First-principles data

compound; space group; case; functional; density of states within about 0.4 eV of the Fermi level [states/eV per atom]
NbAl8; #12; close pair; LAK; 0.429